crystal & space group & case & method & remark & BSE absorption cross-section at the first O K-edge peak [Mb] \\
\hline
orthorhombic NdP$_{3}$O$_{9}$ (neodymium metaphosphate) & C222$_{1}$ & - & the Bethe-Salpeter equation for an X-ray absorption spectrum (on r2SCAN's bands) & at one of O's 5 sites & 2.40 \\
N-Nb2O5 & C2/m & - & the Bethe-Salpeter equation for an X-ray absorption spectrum (on r2SCAN's bands) & at one of O's 20 sites & 1.83 \\
Dy3SbO3 & C2/m & - & the Bethe-Salpeter equation for an X-ray absorption spectrum (on r2SCAN's bands) & at one of O's 3 sites & 2.23 \\
Aurivillius-phase strontium bismuth tantalate & Cmc2$_{1}$ & element: O, site: O3 & the Bethe-Salpeter equation for an X-ray absorption spectrum (on r2SCAN's bands) & at one of O's 5 sites & 2.08 \\
LT-zirconium molybdate & - & element: O, site: O4 & the Bethe-Salpeter equation for an X-ray absorption spectrum (on r2SCAN's bands) & at one of O's 6 sites & 4.27 \\
monoclinic Ba$_{5}$Bi$_{2}$O$_{2}$ (barium bismuth oxide) & C2/m & element: O & the Bethe-Salpeter equation for an X-ray absorption spectrum (on r2SCAN's bands) & - & 1.28 \\
orthorhombic Ca$_{2}$Al$_{2}$O$_{5}$ (dicalcium aluminate) & Ima2 & - & the Bethe-Salpeter equation for an X-ray absorption spectrum (on r2SCAN's bands) & at one of O's 3 sites & 1.75 \\
orthorhombic ZrSnO$_{4}$ (zirconium tin oxide) & Cmmm & - & the Bethe-Salpeter equation for an X-ray absorption spectrum (on r2SCAN's bands) & at one of O's 2 sites & 2.17 \\
rhombohedral TiNb$_{3}$O$_{6}$ (titanium niobium oxide) & R$\bar{3}$ & - & the Bethe-Salpeter equation for an X-ray absorption spectrum (on r2SCAN's bands) & at one of O's 2 sites & 1.12 \\
monoclinic ErO(OH) (erbium oxyhydroxide) & P2$_{1}$/m & - & the Bethe-Salpeter equation for an X-ray absorption spectrum (on r2SCAN's bands) & at one of O's 2 sites & 1.60 \\
Ca2Ge3O8 & C2/m & - & the Bethe-Salpeter equation for an X-ray absorption spectrum (on r2SCAN's bands) & at one of O's 3 sites & 1.61 \\
trigonal MgSr$_{2}$BaSi$_{2}$O$_{8}$ & P$\bar{3}$m1 & - & the Bethe-Salpeter equation for an X-ray absorption spectrum (on r2SCAN's bands) & at one of O's 2 sites & 2.12 \\
orthorhombic LaDyO$_{3}$ (lanthanum dysprosium oxide) & Pnma & - & the Bethe-Salpeter equation for an X-ray absorption spectrum (on r2SCAN's bands) & at one of O's 2 sites & 2.29 \\
monoclinic Sc$_{2}$Ti$_{2}$O$_{7}$ (scandium titanium oxide) & C2/m & - & the Bethe-Salpeter equation for an X-ray absorption spectrum (on r2SCAN's bands) & at one of O's 3 sites & 1.74 \\
Pb3P4O13 & P-1 & - & the Bethe-Salpeter equation for an X-ray absorption spectrum (on r2SCAN's bands) & - & 1.54 \\
triclinic Al$_{4}$SiO$_{8}$ & P$\bar{1}$ & element: O, site: O13 & the Bethe-Salpeter equation for an X-ray absorption spectrum (on r2SCAN's bands) & at one of O's 24 sites & 1.98 \\
rhombohedral CuSr$_{2}$O$_{2}$Cl & R$\bar{3}$m & - & the Bethe-Salpeter equation for an X-ray absorption spectrum (on r2SCAN's bands) & - & 2.14 \\
thortveitite-type indium disilicate & - & - & the Bethe-Salpeter equation for an X-ray absorption spectrum (on r2SCAN's bands) & at one of O's 3 sites & 1.30 \\
tetragonal Ba$_{3}$Bi$_{2}$O$_{6}$ (barium bismuth oxide) & I4/mmm & - & the Bethe-Salpeter equation for an X-ray absorption spectrum (on r2SCAN's bands) & at one of O's 2 sites & 1.94 \\
orthorhombic AlOF (aluminum oxyfluoride) & Pnma & - & the Bethe-Salpeter equation for an X-ray absorption spectrum (on r2SCAN's bands) & at one of O's 2 sites & 1.86 \\
HoAsO4 & I41/a & - & the Bethe-Salpeter equation for an X-ray absorption spectrum (on r2SCAN's bands) & - & 2.16 \\
Ca3Zr2O7 & Cmcm & - & the Bethe-Salpeter equation for an X-ray absorption spectrum (on r2SCAN's bands) & at one of O's 4 sites & 2.30 \\
orthorhombic PbGa$_{2}$O$_{4}$ (lead gallium oxide) & Ama2 & - & the Bethe-Salpeter equation for an X-ray absorption spectrum (on r2SCAN's bands) & at one of O's 3 sites & 1.71 \\
double perovskite BiLuSr$_{2}$O$_{6}$ & - & - & the Bethe-Salpeter equation for an X-ray absorption spectrum (on r2SCAN's bands) & at one of O's 3 sites & 1.52 \\
zircon-type ScVO4 & I41/amd & - & the Bethe-Salpeter equation for an X-ray absorption spectrum (on r2SCAN's bands) & - & 1.95 \\
Ba(OH)2 & P21/c & - & the Bethe-Salpeter equation for an X-ray absorption spectrum (on r2SCAN's bands) & at one of O's 4 sites & 2.26 \\
monoclinic Bi$_{2}$Ca$_{2}$O$_{2}$Se$_{3}$ & C2/m & - & the Bethe-Salpeter equation for an X-ray absorption spectrum (on r2SCAN's bands) & - & 1.79 \\
tetragonal Ba$_{4}$SrO$_{5}$ (barium strontium oxide) & I4/m & - & the Bethe-Salpeter equation for an X-ray absorption spectrum (on r2SCAN's bands) & at one of O's 2 sites & 1.82 \\
monoclinic LuAM & - & - & the Bethe-Salpeter equation for an X-ray absorption spectrum (on r2SCAN's bands) & at one of O's 9 sites & 1.66 \\
trigonal TiDySbO$_{6}$ & P312 & - & the Bethe-Salpeter equation for an X-ray absorption spectrum (on r2SCAN's bands) & - & 0.82 \\
monoclinic SnDyO$_{3}$Cl & C2/m & - & the Bethe-Salpeter equation for an X-ray absorption spectrum (on r2SCAN's bands) & at one of O's 3 sites & 2.17 \\
rhombohedral BaCeO3 & R-3c & - & the Bethe-Salpeter equation for an X-ray absorption spectrum (on r2SCAN's bands) & - & 1.50 \\